Computed values

[LDA] B6P [R-3m] (remark: doubtful: it includes the strain energy of another functional's geometry): E_form = -0.29 eV atom⁻¹; vs observed: formation enthalpy = -129.7 kJ/mol (298 K, from white phosphorus; uncertainty up to 25 kcal/mol; assumed Debye temperature used, vapour equilibrium)